First-principles data

* the reaction H2* → 2 H* on Ru(0001) precovered with 2.5 chd per nm², 1.59 nm² cell, chd: 1,3-cyclohexadiene: optB88-vdW//rev-vdW-DF2 (remark: not checked against measurements; an adsorbed state may be short-lived) reaction energy (each species adsorbed separately) -0.70 eV
* gas-phase dissociation SiMe2(OEt)⁺ → SiMe(OEt) + CH3⁺: ωB97M-V//ωB97X-D3(BJ) (remark: not checked against measurements) dissociation energy at 0 K 6.06 eV
* interstitial H near the interface of SiO2 on Si(001) under 1.5% biaxial compression, 5.7 Å into the amorphous SiO2 from interface 1, bonded to 1 O at charge +1, bonded to 1 Si at charge -1: HISS (remark: one site in one model; a metastable level in HSE06; the same calculation in HSE06 missed its lab check) transition level above valence band of Si (0/-1) 0.56 eV
* star-C4 adsorbed on Ru/Si-terminated CsCl-type RuSi(110), star-C4: three bare carbon atoms around a fourth: rev-vdW-DF2 net Bader charge on the adsorbate -3.39 e, work function change on adsorption (one adsorbate per 0.97 nm²) 0.09 eV, highest harmonic wavenumber of the adsorbate 1079 cm-1
* gaseous In(vinyl)3⁺, doublet, cation of: trivinylindium: ωB97X-D3(BJ) zero-point energy 3.349 eV
* OH-terminated amorphous InGaZnO$_4$ (6.9 OH nm⁻²), Si atom (in C6H15O3Si; bonded to 3 O, and to O of the surface) of the adsorbed product of the step O-H* + Si(OEt)4 → O-Si(OEt)3* + EtOH, coverage 0.86 per nm²: HSE06 ΔSCF on r2SCAN+rVV10 geometries (remark: its lab check passed, but had no case like this; one small patch, and a learned potential made the glass; the surface is metastable, as it has a lower form; the product may have lower forms) core-level Si 2p3/2 binding energy (from the vacuum level of the adsorbate-free surface, calibrated to one measured line) 106.90 eV
* amorphous TiO$_2$ surface with an OH density of 4.1 nm⁻², reaction O-[C6H11]* + MoCl5 → O-MoCl4* + [C6H11]Cl at a full inhibitor layer of 3-hexyne (bound by hexyne + H* → C6H11*; 2.7 per nm²), 1.46 nm² cell: r2SCAN+rVV10 (remark: not checked against measurements; one patch of a glass that a learned potential made; the separated products may be too high) reaction energy (from the separated reactants to the separated products) -0.77 eV
* free-standing (011) slab of polar orthorhombic (Pca21) ZrO$_2$ with 8 cation layers, polar axis c, at -1.5% biaxial strain, bare, faces named by its polarization as cut: r2SCAN+rVV10 (remark: not checked against measurements; the film left that phase as it relaxed, and what it became depends on the search) excess energy per surface area (mean of both faces, relative to the equally strained crystal) 1.528 J/m², energy relative to the bulk monoclinic (P21/c) phase without strain 490.1 meV per cation, vacuum level at the polarization's positive face minus that at its negative face 0.00 eV
* amorphous SiO$_2$ surface with an OH density of 4.1 nm⁻², reaction [C5H9O2]* + MoCl5 → Cl* + [C5H9O2]MoCl4 at a full inhibitor layer of pivalic acid (bound by tBuCOOH + OH* → C5H9O2* + H2O; 2.8 per nm²), 1.45 nm² cell: r2SCAN+rVV10 (remark: not checked against measurements; one patch of a glass that a learned potential made; the slab has a lower form) reaction energy (from the separated reactants to the adsorbed products) -0.83 eV, reaction energy (from the separated reactants to the separated products) -0.17 eV
* amorphous Al2O3 with 7.2 OH per nm², reaction O-H* + HfCp2Me2 → O-Hf(C5H5)Me2* + CpH (HfCp2Me2 = bis(cyclopentadienyl)dimethylhafnium), 1.11 nm² cell, gas at 10 Pa: transition-state theory on HSE06-D3(BJ)//r2SCAN+rVV10 (remark: r2SCAN+rVV10 missed its lab check on sticking probabilities; a lower path may exist; includes a surface proton's move; one patch of a glass that a learned potential made; the slab has a lower form; with estimated vibrations) log10 of the net rate per site in s⁻¹, ignoring competing reactions (150 °C) 0.1, log10 of the net rate per site in s⁻¹, ignoring competing reactions (250 °C) -0.4, log10 of the net rate per site in s⁻¹, ignoring competing reactions (350 °C) -0.8, log10 of the net rate per site in s⁻¹, ignoring competing reactions (450 °C) -1.1
* clean CoSi$_2$(111) surface with Si–Co–Si trilayer termination, C atom (in C4H10AlO; bonded to 3 H and Al) of reacted AlMe2(OiPr) (split into C4H10AlO (on Co and Si) and CH3 (on Si)), coverage 0.91 per nm²: r2SCAN+rVV10 (remark: other products may be lower) bond length C-H 1.09 Å, bond length C-Al 1.94 Å, height above the adsorbate-free surface's top heavy atom 3.5 Å
* Mg-substituted polar orthorhombic Hf$_{0.5}$Zr$_{0.5}$O$_2$ with Mg on 3.12% of cation sites and 1.56% of the O sites vacant to compensate it, (111) film at -1% biaxial strain, one quasi-random Zr16Hf15MgO63 cell, uniform polarization reversal through the tetragonal structure: DFT-PBEsol (remark: not checked against measurements) switching barrier 48.6 meV per formula unit, energy of the reversed state relative to the start, with the dopants left in place 11.3 meV per formula unit, spontaneous polarization (half the charge switched along c) 51.8 μC/cm²
* gaseous MnI2, name: manganese diiodide: ωB97M-V//ωB97X-D3(BJ) (remark: not checked against measurements; includes a large, rough spin-orbit shift; spin-contaminated) vertical ionization energy 9.46 eV
* amorphous GeS2, reaction Ge-S + H2O → Ge-OH + H-S of one molecule with one Ge-S bond, at one 2.14 Å bond picked for a low transition state and for a low product, with the attacked Ge bonded to 3 S, and the leaving S to 2 Ge at an angle of 100° to the bond: PBE0-D3(BJ) on r2SCAN+rVV10 geometries (remark: a learned potential made the glass; the attacked bond doesn't fully break) calculated gap of the cell at Γ (at the transition state) 3.07 eV, calculated gap of the cell at Γ (in the product) 3.15 eV
* Ge(110), with one H on each top Ge atom, etch step (*Ge)(*GeH)2GeH + H2O(g) + NH3(g) → (*Ge)(*GeH)2Ge(OH) + H2(g) + NH3(g) (H2O replacing H, with NH3 as the proton's relay), 1.36 nm² cell: RPBE//r2SCAN+rVV10 (remark: r2SCAN+rVV10 missed its lab check on barriers) activation barrier (from the adsorbed state) 1.82 eV, transition-state energy (relative to the separated reactants) 1.66 eV, reverse barrier (from the adsorbed products) 1.56 eV
* Mo (Im-3m), Ir on Mo's site: LAK + defect scattering theory residual resistivity in the dilute limit 4.88 μΩ cm per at.%